Calculated properties

## amorphous SiO2 (4.1 F nm⁻²), etch step (*O)3SiF + H(g) → (*O)2SiHF + *O• (H• breaking the Si-O back bond, from the Si side), at a site where one Si atom starts bonded to F at 1.56, O at 1.61, O at 1.62, O at 1.63 Å, 1.45 nm² cell
HSE06-D3(BJ)//r2SCAN+rVV10 with a ωB97M-V cluster correction results
remark: not checked against measurements; one patch of a glass that a learned potential made; one site of one small amorphous model; the surface is metastable, as it has a lower form
binding energy of the reactant on the surface before reaction (negative if bound): 0.03 eV
reaction energy referenced to the separated reactants: 1.04 eV

## Si(100)-(2×1):H (one H per dimer atom), reaction Si-H* + SiH2(NEt2)2 → Si-NEt2* + SiH3(NEt2) (ligand's swap with surface hydrogen), 1.18 nm² cell
RPBE//r2SCAN+rVV10 results
remark: not checked against measurements
reactant Ead (negative for exothermic adsorption): 0.50 eV
reaction energy from separated reactants to separated products: 0.54 eV
energy of the adsorbed products relative to the separated reactants, prior to desorption: 0.79 eV
ΔE_des (gaseous product): -0.25 eV

## Ge(111), with one H on each top Ge atom, etch step (*Ge)SiH2Cl + HF(g) → *GeH + SiH2ClF(g) (HF breaking the last Si-Ge back bond), 1.25 nm² cell
RPBE//r2SCAN+rVV10 results
remark: not checked against measurements
initial-state adsorption energy Ead (negative for binding): -0.04 eV
reaction energy from separated reactants to separated products: -1.12 eV
ΔE (separated reactants → adsorbed products): -0.94 eV
E_des of the gaseous product: -0.18 eV

## β-Si3N4(0001) with NH2 at 6.0 × 10¹⁴ cm⁻² and NH at 6.0 × 10¹⁴ cm⁻², reaction N-GaEt2* + N2H4 → N-GaEt(NHNH2)* + C2H6 (co-reactant's ligand exchange; following N-H* + GaEt3 → N-GaEt2* + C2H6; the grafted Ga is bonded to one N and one NH2 of the surface), 1.50 nm² cell
r2SCAN+rVV10 results
remark: not checked against measurements
reactant Ead (negative for exothermic adsorption): -0.59 eV
reaction energy from separated reactants to separated products: -0.61 eV
final-state energy with the by-product desorbed, referenced to the isolated reactants (best site found): -1.10 eV
energy of the adsorbed products relative to the separated reactants, prior to desorption: -0.90 eV
ΔE_des (gaseous product): 0.29 eV

## bare HfO2(-111) in the monoclinic phase, reaction TaCl5 → TaCl4* + Cl* (dissociative adsorption), 1.31 nm² cell
RPBE//r2SCAN+rVV10 results
remark: not checked against measurements
reactant Ead (negative for exothermic adsorption): -1.27 eV
reaction energy ΔEr with respect to the isolated reactants: -1.07 eV
reaction energy referenced to the separated reactants, for the most favorable site found: -1.16 eV

## otherwise clean GaSb(110), reaction AsH2C(CH3)3(g) + Cl* → AsHC(CH3)3* + HCl(g) (exchange with a surface group; the molecule's H atom bonds to the surface group's Cl atom, and the rest of the molecule stays on the surface) at a surface Ga atom, a neighbouring Sb bears H, 1.58 nm² cell
ωB97M-V//r2SCAN+rVV10 results
remark: not checked against measurements
pre-reaction adsorption energy, negative when bound: -1.27 eV
reaction energy from separated reactants to separated products: 0.43 eV
ΔE_rxn from the separated reactants to the adsorbed products, prior to desorption: -0.03 eV
energy required to desorb the gaseous product: 0.46 eV

## otherwise H-terminated GaN(0001) under −1.5% in-plane strain, reaction NH3(g) + CH3* → NH2* + CH4(g) (exchange with a surface group; the molecule's H atom bonds to the surface group's C atom, and the rest of the molecule stays on the surface) at a surface Ga atom, H on three top atoms in four, a neighbouring Ga bears H, 1.02 nm² cell
rev-vdW-DF2//r2SCAN+rVV10 results
remark: not checked against measurements
pre-reaction adsorption energy, negative when bound: -1.74 eV
reaction energy from separated reactants to separated products: -0.77 eV
ΔE_rxn from the separated reactants to the adsorbed products, prior to desorption: -0.52 eV

## hydroxylated α-Al2O3(0001), with 15.3 bridging OH per nm², reaction O-H* + TaF5 → O-TaF4* + HF (first ligand exchange), 1.37 nm² cell
r2SCAN+rVV10 results
remark: not checked against measurements; includes a rearrangement of the surface
reactant Ead (negative for exothermic adsorption): -2.03 eV

## Si0.5Ge0.5(100)-(2×1), with one F on each dimer atom, etch step F2(g) → F (on a further Ge) + F (on the site's neighbour Ge and a further Si), with the surface's Ge-Si parted (the first reaction of F2 near the Ge-Ge back bond of (*Ge)(*Si)(*SiF)GeF), near the site: one Ge that starts bonded to Si at 2.37, Ge at 2.43, Ge at 2.45 and Ge at 2.45 Å, 1.22 nm² cell
HSE06-D3(BJ)//r2SCAN+rVV10 results
remark: not checked against measurements; one random arrangement of the alloy
initial-state adsorption energy Ead (negative for binding): 0.02 eV
ΔE_rxn from isolated reactants to product: -4.84 eV